{"compound": "amorphous indium-gallium oxide (2:1 In:Ga)", "system": "O atom (bonded to 4 In; 3.44 Å from the defect) at an O vacancy holding one H (charge +1; as H on metal; the missing O was bonded to 2 In and 1 Ga; nearest metals In at 2.0 Å, In at 2.1 Å, Ga at 2.8 Å, In at 3.1 Å and Ga at 3.2 Å)", "method": "DFT-r2SCAN", "remark": "such values missed their lab check; a learned potential made the glass; includes a lasting rearrangement of the glass", "¹⁷O C_Q [MHz]": 2.74, "electric-field-gradient (EFG) asymmetry η": 0.35}
{"compound": "oxidation of the Si-Ge bond in the SiGe cluster model SiH2(OH)-Ge(GeH3)3 by aqueous peracetic acid", "system": "reactants plus 3 explicit H2O, etchant conc. 1 M, multistep oxidative route", "method": "r2SCAN-D4/SMD//B3LYP-D4", "remark": "this method missed its lab check; in ωB97M-V/SMD it lies below a neighboring minimum, so is no barrier from that side", "ΔG_TS1 referenced to the separate reactants (Si–O bond making and H transfer, T = 25 °C) [kJ mol⁻¹]": 56.6, "Gibbs energy ΔG at 25 °C of transition state 2 (2 hydrogen transfers) referenced to infinitely separated reactants [kJ mol⁻¹]": 47.4}
{"compound": "reaction Cu(CH3CH(CH2)CH3)* → Cu(CH3C(CH2)CH3)* + H* on Al-terminated θ-CuAl2(001)", "method": "r2SCAN+rVV10//rev-vdW-DF2", "remark": "the same calculation in rev-vdW-DF2 missed its lab check; the barrier may be too low, as DFT didn't follow the whole path", "forward activation barrier from the adsorbed reactant [eV]": 0.60}
{"compound": "disordered RuO2/Ru(0001) with 3.8 OH nm⁻², a stand-in for ruthenium's native oxide", "system": "reaction SiMe2(NMe2)2 → SiC6H18N2(H)* (in which the surface's O-H bond parts, with what it took from the surface in brackets; SiMe2(NMe2)2 = bis(dimethylamino)dimethylsilane), cell footprint 1.57 nm²", "method": "r2SCAN+rVV10", "remark": "not checked against measurements; one patch of a glass that a learned potential made", "energy of the adsorbed products relative to the separated reactants [eV]": -1.72}
{"compound": "OH-terminated amorphous SiO2 (4.1 OH nm⁻²)", "system": "HfCl4 adsorbed on a full inhibitor layer of butylphosphonic acid (bound by BuPO3H2 + OH* → PC4H10O3* + H2O; 3.4 per nm²), cell footprint 1.45 nm²", "method": "r2SCAN+rVV10", "remark": "not checked against measurements; includes a rearrangement of the surface; one patch of a glass that a learned potential made; the slab has a lower form", "molecular adsorption energy (negative if bound) [eV]": -2.01}
{"compound": "4H-SiC", "space_group": "P63mc", "system": "N on C's site next to O on C's site, 4H polytype, charge +1, C1 symmetry, atom: the defect's N, with 3 Si as neighbours", "method": "DFT-r2SCAN", "Einstein frequency along the stiffest axis (all other atoms fixed) [cm-1]": 702, "middle principal Einstein frequency of the atom with the rest of the lattice held fixed [cm-1]": 690, "Einstein wavenumber along the softest principal axis (all other atoms fixed) [cm-1]": 462}
{"compound": "amorphous In-Ga-Zn oxide (In:Ga:Zn = 4:1:1)", "system": "O atom (bonded to 4 In; 2.95 Å from the defect) at an O vacancy holding one H (charge -1; as H on metal; the missing O was bonded to 3 In and 1 Zn; nearest metals Zn at 1.6 Å, In at 2.1 Å, In at 2.2 Å, In at 3.6 Å and In at 3.7 Å)", "method": "DFT-r2SCAN", "remark": "such values missed their lab check; a learned potential made the glass; it may ionize in a larger cell; metals trap two of the electrons, and in HSE06 such forms are almost never as stable as charge +1; includes a lasting rearrangement of the glass", "¹⁷O C_Q [MHz]": -1.68, "electric-field-gradient (EFG) asymmetry η": 0.83}
{"compound": "Si0.5Ge0.5(100)-(2×1), with one H on each dimer atom", "system": "band of the symmetric C-H stretch of CH3 bonded to N (6 modes per cell) at the reacting site after the step Si-H* + Hf(NMe2)4 → Si-Hf(NMe2)3* + HNMe2, 1.2 nm² cell", "method": "r2SCAN+rVV10", "remark": "one random arrangement of the alloy; the product may have lower forms", "d_avg of the bonds involved in the stretching mode [Å]": 1.101, "Cartesian spring constant between the bonded atoms along the internuclear axis [eV/Å²]": 27.5}
{"compound": "CC(O)O adsorbate on Ir(211)", "method": "rev-vdW-DF2", "net atoms-in-molecules (AIM) charge of the adsorbate [e]": -0.88, "work function change upon adsorption at one adsorbate per 1.09 nm² [eV]": 0.48, "highest-frequency harmonic mode of the adsorbate [cm-1]": 1738}
{"compound": "rutile TiO2", "space_group": "P42/mnm", "system": "Gd on Ti's site, with the pure elements as reservoirs", "method": "DFT-HSE06", "remark": "a hybrid suits this metal reservoir poorly; the guest's 4f shell is frozen; not checked against measurements", "midgap formation energy [eV]": 1.42, "most stable charge state with the Fermi level at midgap [e]": -1, "charge-state +1 formation energy (EF at the VB maximum) [eV]": 1.57, "charge-state -1 formation energy (EF at the VB maximum) [eV]": 3.12}
{"compound": "VSi2 (vanadium disilicide)", "space_group": "P6_222", "system": "vanadium vacancy", "method": "DFT-r2SCAN", "remark": "this method missed its lab check on diffusion in compounds; uses lower magnetic states in which it wasn't relaxed", "effective defect formation energy in the stoichiometric compound at 300 °C [eV]": 2.09}
{"compound": "the reaction Mo(CH2CCH2)Cp(CO)2* → MoCp(CO)2* + CH2CCH2* on Mo(321)", "method": "harmonic transition-state theory on r2SCAN+rVV10//rev-vdW-DF2", "remark": "the same calculation in rev-vdW-DF2 missed its lab check on barriers; the barrier may be too low, as DFT didn't follow the whole path", "decadic logarithm of the forward rate coefficient in s⁻¹ at 200 °C": 2.1, "decadic logarithm of the forward rate coefficient in s⁻¹ at 300 °C": 4.2, "decadic logarithm of the forward rate coefficient in s⁻¹ at 400 °C": 5.6, "common logarithm of the rate constant of the back reaction in s⁻¹ per site, at 300 °C and unit coverages": -4.0}
{"compound": "bare Rh(111)", "system": "surface Rh atom (bonded to 9 Rh, and to Br of the adsorbate; 0.1 Å above the adsorbate-free surface's top heavy atom) beside intact adsorbed HBr, coverage 1.01 per nm²", "method": "r2SCAN ΔSCF on r2SCAN+rVV10 geometries", "remark": "at best metastable, as a reacted form is lower", "Rh 3d5/2 BE (vs. EF, one-point calibration to experiment) [eV]": 306.94, "EB(Rh 3d5/2) − EB(substrate Rh 3d5/2) [eV]": -0.28, "initial-state contribution to the Rh 3d5/2 core-level shift relative to the substrate peak [eV]": -0.38, "Rh 3d5/2 XPS shift due to final-state effects, measured from the substrate's own peak [eV]": 0.10}
{"compound": "amorphous gallium-zinc oxide (1:2 Ga:Zn)", "system": "Zn atom (with a share of the trapped electrons; neighbours O at 1.96, 2.07 and 2.13 Å; nearest metal Zn at 2.36 Å; 4.11 Å from the defect) at interstitial H (charge -1; as a hydroxyl; nearest metals Zn at 2.4 Å, Ga at 2.4 Å, Zn at 2.4 Å, Zn at 2.7 Å and Zn at 2.7 Å)", "method": "HSE06 on r2SCAN geometries", "remark": "such values missed their lab check; a learned potential made the glass; metals trap two of the electrons, and in HSE06 such forms are almost never as stable as charge +1", "zinc-67 quadrupolar coupling C_Q [MHz]": -26.0, "electric-field-gradient (EFG) asymmetry η": 0.09}
{"compound": "M-phase (P21/c) Hf0.5Zr0.5O2 (111) film with 2 layers of metal ions and vacuum on both sides", "system": "bare, with alternating planes of hafnium and zirconium", "method": "r2SCAN on r2SCAN+rVV10 geometries", "remark": "not checked against measurements", "specific surface energy (mean of both faces) [J m-2]": 1.38, "energy difference E − Em (m: bulk monoclinic P21/c phase) [meV per cation]": 1055.9, "absolute electrostatic potential energy difference between the vacuum regions on either side of the slab [eV]": 0.02}
{"compound": "clean Ru(0001) surface", "system": "reaction BuCN → C5H8N* + H* (by C-H scission; BuCN = pentanenitrile), cell footprint 1.01 nm²", "method": "r2SCAN+rVV10", "dTS(C–H) of the bond cleaved in the reaction [Å]": 1.60, "lower limit on the imaginary-mode wavenumber at the TS [cm-1]": 930, "zero-point energy correction to the transition-state energy relative to the separated reactants [eV]": -0.21}
{"compound": "C (carbon)", "space_group": "Fd-3m", "system": "substitutional Be impurity, M_tot = 2 μ_B at q = 0, M_tot = 1 μ_B at q = -1", "method": "HISS", "remark": "the spin is unsure; such values missed their lab check", "PL band width W(0 K) for electron capture by the 0 state [eV]": 0.50, "spectral width of the emission at T = 0 K (h⁺ capture, initial q = -1) [eV]": 0.34}
{"compound": "tetragonal (P42/nmc) ZrO2 doped with 6.25 at.% Ge (cation basis)", "system": "epitaxial constraint: polar phase (001), biaxial strain -3%, orientation of lowest energy for this phase, 1 SQS, Zr30Ge2O64", "method": "DFT-r2SCAN", "remark": "not checked against measurements", "shortest pseudocubic lattice parameter [Å]": 4.901, "intermediate pseudocubic lattice parameter [Å]": 5.159, "longest pseudocubic lattice parameter [Å]": 5.308}
{"compound": "ferroelectric orthorhombic hafnia", "system": "Hf vacancy, charge -1, spin 1/2, about C1 symmetry, nucleus: O with 1 O at 1.32 Å and 1 Hf at 2.40 Å, part of the defect and with the most spin", "method": "DFT-HSE06", "remark": "the state is in doubt; the electron may be partly the host's own", "site-projected net spin of p character (PAW sphere) [electrons]": 0.514}
{"compound": "vapor-phase conversion of WCl5 and SiH(CH3)3 into WHCl4 and SiCl(CH3)3 by exchange of ligands", "method": "PW6B95-D3(BJ)//ωB97X-D3(BJ)", "remark": "not checked against measurements; strong spin-orbit coupling is left out", "reaction enthalpy ΔHr (298 K) [kJ mol⁻¹]": -25.0}
{"compound": "amorphous indium-zinc oxide (1:1 In:Zn)", "system": "O atom (bonded to 2 In and 1 Zn; 3.86 Å from the defect) at interstitial H (charge -1; as H on metal; nearest metals In at 1.8 Å, Zn at 1.9 Å, In at 2.5 Å, In at 2.8 Å and Zn at 2.8 Å)", "method": "HSE06 on r2SCAN geometries", "remark": "such values missed their lab check; a learned potential made the glass; usually not the lowest form at this charge", "¹⁷O C_Q [MHz]": 3.93}
{"compound": "dissociative electron attachment to gas-phase WF3Cl2 yielding WF3Cl⁻ + Cl", "method": "ωB97M-V//ωB97X-D3(BJ)", "remark": "not checked against measurements", "thermochemical threshold at 0 K [eV]": 0.93}
{"compound": "gaseous CFClBrI", "system": "name: bromochlorofluoroiodomethane", "method": "ωB97M-V without VV10//ωB97X-D3(BJ)", "remark": "not checked against measurements", "mean electronic polarisability at zero frequency [Å3]": 12.5}
{"compound": "the aqueous cleavage of the B-O bond of B(OH)2-OSi(OH)3 (a cluster model of borosilicate glass) by H3PO4 with H3O⁺", "system": "3 further explicit waters, etchant at 1 mol/L, its parts already together, associative path", "method": "ωB97M-V/C-PCM//B3LYP-D4", "remark": "this method missed its lab check; the change with temperature is unreliable", "log10 k (Eyring, per bond, k in s⁻¹, 80 °C, 1 M preassociated etchant)": 2.0, "log10 k (Eyring, per bond, k in s⁻¹, 160 °C, 1 M preassociated etchant)": 2.0}
{"compound": "polar Pca2₁ ZrO2 containing Cr on 12.5% of cation sites together with compensating O-site vacancies on 3.12% of O sites", "system": "zero stress, one Zr28Cr4O62 SQS supercell, coherent switching, oxygen moving across the cation planes, Pbcm pathway", "method": "r2SCAN+rVV10", "remark": "includes an atom's hop to another site", "mean anion displacement between the two polarization states, relative to the cations [Å]": 0.801, "effective charge per anion over the polarisation reversal path [e]": -2.02}
{"compound": "amorphous InGaZnO4 (a-InGaZnO4)", "system": "O atom (bonded to 1 In and 3 Zn; 2.80 Å from the defect) at interstitial H (charge +1; as a hydroxyl; nearest metals Ga at 2.5 Å, Zn at 2.5 Å, Zn at 2.5 Å, Zn at 2.6 Å and Ga at 3.0 Å)", "method": "HSE06 on r2SCAN geometries", "remark": "such values missed their lab check; a learned potential made the glass", "¹⁷O C_Q [MHz]": 3.60}
{"compound": "amorphous mixed oxide of indium, gallium and zinc in the atomic proportions 2:3:1", "system": "In atom (bonded to 5 O; to 6 O without the defect; 2.83 Å from the defect) at an O vacancy holding one H (charge -1; as H on metal; the missing O was bonded to 2 In, 1 Ga and 1 Zn; nearest metals In at 1.5 Å, In at 1.8 Å, In at 2.6 Å, In at 2.8 Å and Ga at 3.4 Å)", "method": "DFT-r2SCAN", "remark": "not checked against measurements; a learned potential made the glass; metals trap two of the electrons, and in HSE06 such forms are almost never as stable as charge +1; without the cell's charged background, about 0.2 eV higher per unit of positive charge; with the core hole its sign may differ", "initial-state In 1s binding energy relative to the average for indium in the defect-free film [eV]": 0.12, "In 1s binding energy shift in the initial-state approximation, relative to the same atom without the defect [eV]": 0.23}
{"compound": "F on O's site in amorphous In-Ga-Zn oxide (In:Ga:Zn = 3:1:2)", "system": "at an O site originally bonded to Ga at 1.95 Å, In at 2.08 Å, In at 2.19 Å, In at 2.27 Å", "method": "DFT-HSE06", "remark": "a learned potential made the glass; not checked against measurements; one site in one model", "incorporation energy of ½F2 into the O vacancy (initial charge 0, final charge +1, Fermi energy at the CBM, negative if exothermic) [eV]": -3.30, "incorporation energy of ½F2 into the O vacancy (initial charge +2, final charge +1, Fermi energy at the CBM, negative if exothermic) [eV]": -4.61}
{"compound": "Σ13 [001](510) symmetric tilt boundary in CsCl-type IrAl", "method": "RPBE", "remark": "not checked against measurements", "GBE (grain boundary energy) [J m-2]": 1.108}
{"compound": "gaseous RuBr3", "method": "PBE0-D3(BJ)", "electric dipole moment [D]": 0.24, "E(HOMO) [eV]": -7.73, "calculated HOMO/LUMO gap, ΔEH-L [eV]": 3.09, "zero-point energy (ZPE) [kJ mol⁻¹]": 6.3, "standard-state entropy at 298 K [J/(mol K)]": 381, "harmonic vibrational frequency of the most intense IR band [cm-1]": 330}
{"compound": "gas-phase dissociative electron attachment e⁻ + MgEtCl → MgCl + C2H5⁻", "method": "r2SCAN-D4//ωB97X-D3(BJ)", "remark": "not checked against measurements", "thermochemical threshold at 0 K [eV]": 2.54}
{"compound": "rutile tin dioxide", "system": "substitutional Ni on the Sn site", "method": "DD-RSH-CAM", "nearest-neighbor Ni-O distance (charge state -2) [Å]": 2.10, "off-center displacement of Ni (charge state -2) [Å]": 0.00}